Cu₃YS₃ in R3̄, element: Cu, temperature: 600, vacancies: 4; PET-MAD corrected by r²SCAN, by classical dynamics (remark: from a line fitted to a curved Arrhenius plot); activation energy for Cu diffusion with 4% Cu vacancies from MD with a DFT-corrected potential: 0.61 eV